Calculated properties

According to HSE06-D3(BJ)//r2SCAN+rVV10, the reaction BH3(g) → BH2* + H* (dissociative adsorption; BH2 goes to the As atom and H to the Si atom) at the two atoms of one dimer (bare Si and bare As) on clean Si(001)-2×1 (2.36 nm² cell) (remark: not checked against measurements; its electronic state is in doubt; other bonds change too) has a reaction energy ΔE, separated reactants → product of -1.66 eV.